First-principles data

Compound & Case & Functional & Remark & Effect of solute on work of separation, per solute atom, Rice-Wang (positive = cohesion-enhancing, negative = embrittling), ground-state solute site on either fracture surface [eV] \\
\hline
P at the fcc Cu Σ19(331)[1-10] symmetric tilt grain boundary & solute coverage of one atom per 1.11 nm² & GGA-PBEsol & only its sign in r2SCAN was checked against measurements & -0.78 \\